compound & space group & case & method & remark & result \\
\hline
gas-phase ion-pair formation e⁻ + Cu(OMe)2 → Cu(OMe)⁻ + OCH3⁺ (rearranged) + e⁻ & - & - & ωB97M-V//ωB97X-D3(BJ) & not checked against measurements; the double hybrid and the other functionals disagree & thermochemical threshold energy at 0 K 8.64 eV \\
Ge dangling bond back-bonded to two Ge and one O near the GeO2/Ge(001) interface & - & 0.9 Å into the Ge from interface 1, total charge +1, reaction: Ge-H + H in a bond of the channel → bare Ge + H2 & hybrid DFT (HSE06) & one path at one site in one model; not checked against measurements & energy of the initial state relative to the neutral dangling bond alone, H2 in the gas and a hole at the valence edge of Ge 0.22 eV; energy of the final state relative to the neutral dangling bond alone, H2 in the gas and a hole at the valence edge of Ge 0.27 eV \\
LuPt2Si2 & I4/mmm & - & RPBE & not checked against measurements; the phonons aren't converged; the lattice has imaginary phonons at 295 K in one or more functionals & product ρλ of resistivity and mean free path (constant mean free path, along a) 12.6 ×10⁻¹⁶ Ω m²; product ρλ of resistivity and mean free path (constant mean free path, along c) 9.56 ×10⁻¹⁶ Ω m²; product ρλ of resistivity and mean free path (constant mean free path, averaged over directions) 11.4 ×10⁻¹⁶ Ω m² \\
polar orthorhombic (Pca21) ZrO2 with Ce on 6.25% of the cation sites, with the dopants filling adjacent cation planes in turn, normal to the polar phase's c axis & - & stress-free, Zr30Ce2O64 cell, single domain, axis 1 the long one and 3 along the polarization as counted from fluorite & r2SCAN+rVV10 & not checked against measurements & elastic constant C44 85 GPa; elastic constant C55 84 GPa; elastic constant C66 119 GPa \\
gas-phase dissociative ionization e⁻ + ZnMe(SMe) → Zn(SMe) + CH3⁺ + 2 e⁻ & - & - & B2GP-PLYP-D3(BJ)//ωB97X-D3(BJ) & not checked against measurements & thermochemical threshold energy at 0 K 12.80 eV \\
Al-doped monoclinic Hf0.5Zr0.5O2 (P21/c) with Al on 6.25% of cation sites and charge-compensating vacancies on 1.56% of O sites & - & clamped to the polar phase's (001) plane at -2% biaxial strain, in its own lowest orientation, one quasi-random Hf15Zr15Al2O63 cell & DFT (r2SCAN) & not checked against measurements & energy relative to the polar Pca21 film -38.5 meV per formula unit \\
Ge-doped antipolar orthorhombic Pbca HfO2 with 25% of the cation sites occupied by Ge & - & stress-free, one quasi-random Hf24Ge8O64 cell & DFT (r2SCAN) & not checked against measurements & calculated band gap (counting any defect levels) 3.62 eV \\
amorphous InGaZnO4 of low density (5.24 g/cm³) & - & O atom (neighbours Ga at 1.89 Å (which has 4 O), Ga at 1.91 Å (5 O), Zn at 2.04 Å (4 O), In at 2.42 Å (5 O)), defect-free, quenched sample 2 & DFT (r2SCAN) & not checked against measurements; a learned potential made the glass & initial-state O 1s binding-energy shift (relative to its element's mean in the defect-free film) 0.70 eV \\
germanium & - & point defect N(Ge), at the measured lattice, charge +1 & DFT (r2SCAN) & such values missed their lab check; one k-point can split like atoms by about 0.3 eV & initial-state Ge 2p binding-energy shift from the perfect crystal (mean over 4 atoms 2.1 Å from the defect's centre) 1.04 eV; initial-state Ge 2p binding-energy shift from the perfect crystal (mean over 11 atoms 3.9 Å from the defect's centre) 0.26 eV \\
anatase TiO2 with 1 Mg for Ti and 1 interstitial Mg in 16 formula units & - & lowest arrangement found, stress-free, space group Pmm2, the ideal anatase cell's axes a ≤ b, single domain at 0 K and fixed strain & DFT-PBEsol & the same calculation in r2SCAN+rVV10 missed its lab check; the cell is polar, so this may be a frozen ferroelectric's response & permittivity between fields of ±1 MV/cm (along a) 87.2; polarization induced by 1 MV/cm (along a) 7.63 μC/cm²; energy density stored at 1 MV/cm (along a) 3.24 J/cm³ \\
B3 aluminum phosphide & - & point defect F(P), neutral, F relaxed off the site, like an interstitial beside a vacancy, 1e20 defects/cm³ & HSE06 (partly with r2SCAN force constants) + T-matrix and Boltzmann transport & the same calculation in r2SCAN missed its lab check & lattice thermal conductivity at 300 K (with only the defect's mass change) 97.6 W/(m K); lattice thermal conductivity at 300 K (with only the defect's force-constant change) 41.5 W/(m K) \\
monoclinic (P21/c) HfO2 with Sc on 6.25% of the cation sites and compensating vacancies on 1.56% of the O sites & - & stress-free, one quasi-random Hf30Sc2O63 cell & DFT-PBEsol & not checked against measurements & shortest edge of the pseudocubic cell 5.104 Å; middle edge of the pseudocubic cell 5.168 Å; longest edge of the pseudocubic cell 5.271 Å \\
gaseous IrCl & - & name: iridium monochloride & ωB97M-V without VV10//ωB97X-D3(BJ) & - & dipole moment 3.44 D \\
reaction SiH3N(C(CH3)(NCH3))(CH3)* → Me-amd* + SiH3* on Sc/Si-terminated ScSi(010) (axes c < a < b) & - & Me-amd: N,N'-dimethylacetamidinate & optB88-vdW//rev-vdW-DF2 & the same calculation in rev-vdW-DF2 missed its lab check; it probably has a faster way to split & activation barrier from the adsorbed reactant 0.18 eV; energy of the transition state relative to the gas-phase reactant -2.28 eV \\
freestanding (-111)-oriented monoclinic Hf0.5Zr0.5O2 (P21/c) thin film with a thickness of 2 cation layers & - & Hf and Zr in alternate planes, in-plane lattice relaxed, with areas as cut, bare & r2SCAN+rVV10 & not checked against measurements & mean cation Bader charge in cation layer 1 (counted from the face with the higher vacuum level) 2.63 e; mean cation Bader charge in cation layer 2 (counted from the face with the higher vacuum level) 2.63 e \\
H/Si(111) at a coverage of one H on every top-layer Si atom & - & etch step (*Si)GeHCl2 + HF(g) + H2O(g) → *SiH + GeHCl2F(g) + H2O(g) (HF breaking the last Ge-Si back bond, with H2O as the proton's relay), 1.15 nm² cell & r2SCAN+rVV10 & - & change in the cell's outward dipole (at the transition state, from the surface before the step) 0.27 e Å; Hirshfeld charge of the reacting Si atom (at the transition state) -0.06 e; Hirshfeld charge of the reacting Ge atom (at the transition state) 0.38 e; Hirshfeld charge of the reacting F atom (at the transition state) -0.20 e; Hirshfeld charge of the reacting O atom (at the transition state) -0.09 e; change in the cell's outward dipole (after the step, with any gaseous product gone, from the surface before the step) 0.31 e Å \\
bulk ZrF4 crystal & C2/c & etch reaction ZrF4(s) + 2 THF(g) → ZrF4(THF)2(g) & rev-vdW-DF2//r2SCAN+rVV10 & only r2SCAN+rVV10 has a lab check's verdict & overall reaction energy per atom removed 0.24 eV \\
amorphous HfO2 with 6.7 OH/nm² & - & reaction O-H* + Hf(OtBu)4 → O-Hf(OtBu)3* + tBuOH (Hf(OtBu)4 = tetrakis(tert-butoxo)hafnium) at a full inhibitor layer of butylphosphonic acid (bound by BuPO3H2 + OH* → PC4H10O3* + H2O; 3.3 per nm²), less one molecule per cell,, 1.19 nm² cell & r2SCAN+rVV10 & not checked against measurements; a surface atom is drawn up, over an unknown barrier; an unconfirmed saddle; one patch of a glass that a learned potential made & transition-state energy (relative to the separated reactants) -0.27 eV; shift of the transition-state energy by the inhibitor (inhibited less uninhibited surface, each at its best site) 1.80 eV \\
Hf & P63/mmc & Al on Hf's site & optB86b-vdW on r2SCAN geometries & not checked against measurements & solution energy (against bulk Al) -0.61 eV \\
(000-1)-oriented 4H-SiC with bilayer surface steps and an adlayer of H & - & band of the Si-H stretch of SiH3 bonded to Si (3 modes per cell) at the reacting site after the step SiH2(g) + H* → SiH3* (at a surface Si atom at a step's edge; with very narrow terraces), 2.6 nm² cell & rev-vdW-DF2 & the product may have lower forms & mean length of the stretching bonds 1.500 Å \\
aluminum & Fm-3m, #225 & point defect B(i), most stable site, B next to 6 Al, B taken from B2H6 with release of H2 & PBEsol on rescaled r2SCAN geometries & the same calculation in r2SCAN missed its lab check on heats of solution & solution energy (without zero-point energy) 1.56 eV; solution energy (with zero-point energy from r2SCAN) 1.24 eV \\
wurtzite-type GaN with lithium substituted on 2.08% and titanium on 4.17% of the cation sites & - & stress-free, one quasi-random Ga45Ti2LiN48 cell & DFT-PBEsol & the same calculation in HSE06 missed its lab check & calculated band gap (counting any defect levels) 1.54 eV \\
hydrogenated a-SiCN containing 39 atom % H (Si36N22C28H54 supercell) & - & reaction Si-C + NH3 → Si-NH2 + H-C of one molecule with one Si-C bond, lowest found in a search over such bonds & r2SCAN on r2SCAN+rVV10 geometries & the same calculation in r2SCAN+rVV10 missed its lab check on reaction energies; the glass is a bond-switching model & reaction energy (from the free gas and the empty glass, negative if favourable) -1.38 eV \\
α-cristobalite SiO2(101) with 4.9 single silanols per nm² & - & band of the rock of CH3 bonded to C (the 2nd highest in wavenumber of 4 such; 4 modes per cell) at the reacting site after the step O-H* + Mo(NtBu)2(NMe2)2 → O-Mo(NtBu)2(NMe2)* + HNMe2, 1.6 nm² cell & r2SCAN+rVV10 & such values missed their lab check in r2SCAN+rVV10; the product may have lower forms & harmonic wavenumber (intensity-weighted mean) 1040 cm-1; harmonic wavenumber with D in place of H 828 cm-1 \\
Si_3≡Si• + O near the HfO2/Si(001) interface & - & 0.6 Å into the Si from interface 1, the upper (001) face of Si against HfO2 & hybrid DFT (HSE06) & one site in one model; the site was built around H, so may be tight; a lower structure may be missing; the passivant also bonds to other atoms; not checked against measurements & passivation reaction energy (negative if exothermic) exchanging atoms with O2 molecules (Fermi level at mid-gap of Si) -3.28 eV; passivation reaction energy (negative if exothermic) from H2O, releasing H2 (Fermi level at mid-gap of Si) -0.67 eV \\
bare tetragonal W2N(001), of the β-Mo2N type & - & surface W atom (bonded to 3 N; 0.3 Å below the surface's top heavy atom; one of 8 alike) & PBEsol ΔSCF on r2SCAN+rVV10 geometries & its lab check passed, but had no case like this; the surface is metastable, as it has a lower form & core-level W 4f7/2 binding-energy shift (relative to the substrate's own line) -0.05 eV \\
amorphous GaZnO_x (Ga/Zn = 1/5) & - & O atom (of a hydroxyl; neighbours Ga at 1.89 Å (which has 4 O), Zn at 1.96 Å (4 O); H at 0.988 Å; 0.99 Å from the defect) at interstitial H (charge +1; as a hydroxyl; nearest metals Ga at 2.3 Å, Zn at 2.6 Å, Ga at 2.7 Å, Zn at 2.9 Å and Zn at 3.1 Å) & DFT (r2SCAN) & not checked against measurements; a learned potential made the glass; without the cell's charged background, about 0.2 eV higher per unit of positive charge; with the core hole its sign may differ & initial-state O 1s binding-energy shift (relative to its element's mean in the defect-free film) 0.27 eV; initial-state O 1s binding-energy shift (relative to the same atom without the defect) 0.72 eV \\
amorphous Si3N4 with 4.3 NH2 and 4.3 NH per nm² & - & dimethylbis(methylcyclopentadienyl)hafnium adsorbed, 2.33 nm² cell & r2SCAN+rVV10 & not checked against measurements; one patch of a glass that a learned potential made; the slab has a lower form & molecular adsorption energy (negative if bound) -0.89 eV \\
borosilicate glass with an atomic ratio B:Si = 4:15 (modeled as Si30B8O72) & - & reaction B-O + HF → B-F + H-O of one molecule with one B-O bond, at one 1.38 Å bond picked for a low product, with the attacked B bonded to 3 O, and the leaving O to 2 B at an angle of 130° to the bond, in the product & r2SCAN+rVV10 & the glass is a bond-switching model & Bader charge of the attacked B 2.46 e; Bader charge of the leaving O -1.44 e; Bader charge of the molecule's F -0.85 e; Bader charge of the transferred H 0.66 e \\
alpha-Al2O3 & R-3c & interstitial Si, charge +4, no free-carrier scattering, 1e20 defects/cm³, averaged over directions & PBEsol (partly with r2SCAN force constants) + T-matrix and Boltzmann transport & the same calculation in r2SCAN missed its lab check on dopants that give free carriers; the defect's scattering is probably a little low & lattice thermal conductivity at 300 K (free paths limited by boundaries to 20 nm) 9.36 W/(m K); lattice thermal conductivity at 300 K (free paths limited by boundaries to 100 nm) 14.5 W/(m K); lattice thermal conductivity at 300 K (free paths limited by boundaries to 1000 nm) 21.6 W/(m K) \\
the third transition state in the aqueous cleavage of the B-N bond of B(OH)2-NHB(NH2)2 (a cluster model of boron nitride) by F⁻ & - & 3 further explicit waters, etchant at 1 mol/L, associative path; at this point: H transfer & B3LYP-D4/C-PCM & - & B-N distance (bond to the leaving group) 1.676 Å; magnitude of the imaginary frequency 903 cm-1 \\
isolated neutral P–K diatomic system & - & lowest electronic state found, classical scattering by the repulsive part of the potential, by centre-of-mass energy & scalar-relativistic PBE0 & not checked against measurements & momentum-transfer cross section (at 100 eV) 3.38 Å²; momentum-transfer cross section (at 300 eV) 1.91 Å²; momentum-transfer cross section (at 1000 eV) 0.814 Å²; momentum-transfer cross section (at 3000 eV) 0.351 Å² \\